First-principles data

CuZnGe₃P₅ (P1, triclinic) by r2SCAN+rVV10 -> ΔH_f -0.19 eV per atom
La₂CrO₆ (C2/c, monoclinic), temperature: 600 by Boltzmann equation in r2SCAN+U -> mean fractional linewidth ⟨Γ/ω⟩ at T = 600 K from the r2SCAN+U phonon Boltzmann equation 8.58 %
ScCdBi (P4/nmm, tetragonal) by rev-vdW-DF2 -> V/N 25.1 Å³ per atom
SrNi₂As₄ (I4/mmm, tetragonal) by r2SCAN -> shear modulus 25 GPa, elastic modulus (E) 67 GPa
CoNiPt (100) (Ama2, orthorhombic) by r2SCAN -> surface energy per unit area 1.87 J/m2
Sr₂CoO₂I₂ (I4/mmm, tetragonal) by r2SCAN+U+rVV10 -> ΔH_f -2.10 eV per atom
NH₄Ga₃F₉ (P6₃mc, hexagonal) by PBEsol -> crystal density 3.62 g/cm³, decomposition energy (negative if stable) 68 meV/atom, Fermi-level density of states 0.05 per eV per atom
spinel MgAl₂Se₄ by r2SCAN+rVV10 -> ΔH_f -1.12 eV per atom
Co₃Zn (Pm3̄m, cubic) by PBEsol -> phonon-limited resistivity along the most conductive direction at room temperature 8.31 μΩ·cm, average phonon-limited current spin polarization 90 %, magnitude of the mean phonon-limited current spin polarization 90 %, maximum spin polarization of the phonon-limited current over all directions 90 %
KSc₂Te₃ (P3̄m1, trigonal), spin-orbit: if heavy by the bands' velocities (r2SCAN, with PBEsol's spin-orbit correction) -> r2SCAN plasma energy including any spin-orbit correction 2.47 eV
Ti₂NbSe (P4/nmm, tetragonal) by r2SCAN (remark: the magnetic order is undecided) -> highest magnetic moment on any atom 0.30 μ_B, magnetization 0.00 T, unsigned degree of spin polarisation at E_F 0.00 %, energy change from FM to the most stable non-FM ordering -1 meV per magnetic atom
V₃AlC₂ (P6₃/mmc, hexagonal) by r2SCAN -> V/N 10.9 Å³ per atom
W₄SiTe₈ (F4̄3m, cubic) by r2SCAN+rVV10 -> V/N 24.6 Å³ per atom
CaNd₂B₁₅H₂ (I4/mmm, tetragonal) by r2SCAN -> shear modulus 86 GPa, elastic modulus (E) 212 GPa
Cu₂MgTi₂Ta₂O₁₂ (Pnnn, orthorhombic) by r2SCAN+U -> net magnetic moment μ 0.00 μ_B/atom
MgS (P4₂/mnm, tetragonal), temperature: 300 by r2SCAN -> lattice thermal conductivity κ_L in the c direction at room temperature from the phonon BTE with the r2SCAN functional 25.97 W/(m·K)
FeSeS (001) (Pbca, orthorhombic), non-spin-polarized by r2SCAN+rVV10 -> surface energy per unit area 1.21 J/m2
Sr₃Se₈ (P2₁/c, monoclinic) by HSE06 -> calculated smallest direct gap 1.68 eV
HfTaGeAs₃ (Pmm2, orthorhombic), gap: HSE06, wavelength: 365, period: 100, width: 30, height: 150 by PBEsol, with independent particles -> film RI at 365 nm 3.42, thin-film extinction coefficient (k) at λ = 365 nm 2.95
CuSc2AsSe2 (R3m) by HSE06 -> V/N 21.0 Å³ per atom
ordered Mg₂.₂₅Zn₀.₇₅N₂ (P4/mmm, tetragonal) by r2SCAN -> crystal density 2.72 g/cm³, decomposition energy (negative if stable) 54 meV/atom, atomization energy per atom 3.59 eV per atom
Mg₂HgSe₃ (Imm2, orthorhombic) by r2SCAN -> V/N 27.3 Å³ per atom
YGaPb₈ (Cmmm, orthorhombic) by r2SCAN -> net magnetic moment μ 0.00 μ_B/atom
BaLa₂O₂ (I4/mmm, tetragonal) by r2SCAN -> V/N 34.0 Å³ per atom